DFT results

Crystal	Case	Theory	Remark	Result
the gas-phase reaction Al(CF3)Cl2 → AlCl2 + CF3	-	PBE0-D3(BJ)	-	d_reactant(Al-C), leaving ligand 2.014 Å; total Mayer-Wiberg bond order to the leaving ligand 0.72; relaxed bond stiffness (inverse compliance) of the bond being cleaved 210 N/m; net Bader charge on the leaving group in the reactant -0.76 e; electronic bond dissociation energy without fragment relaxation 322 kJ/mol
decomposition of adsorbed CHCHC(CHC)CHC to adsorbed CCHCCHC and adsorbed C2H2 on the Ni(111) surface	-	rev-vdW-DF2	not checked against measurements	ΔEr (each adsorbed species calculated separately) -0.04 eV
Cu2O(100) with 5.6×10¹⁴ cm⁻² bridging OH (copper native oxide model)	reaction [C4H12NSi]* + Ru(tmm)(CO)3 → [C4H12NSi]Ru(tmm)(CO)2* + CO (Ru(tmm)(CO)3 = tricarbonyl(trimethylenemethane)ruthenium) at a full inhibitor layer of bis(dimethylamino)dimethylsilane (bound by SiMe2(NMe2)2 + H* → SiC4H12N* + C2H7N; 1.4 per nm²), less one molecule per cell,, 1.43 nm² cell, gas at 10 Pa	transition-state theory on HSE06-D3(BJ)//r²SCAN+rVV10	not checked against measurements; an unconfirmed saddle; with estimated vibrations	log10 of the rate constant from the adsorbed state in s⁻¹ at 250 °C -9.1
Be + K system (two neutral atoms in free space)	lowest electronic state found, relative to the separate atoms	scalar-relativistic r²SCAN	not checked against measurements	V(r = 2.2 Å) 1.070 eV; V(r = 2.4 Å) 0.551 eV; V(r = 2.6 Å) 0.182 eV; V(r = 2.8 Å) -0.125 eV; V(r = 3 Å) -0.290 eV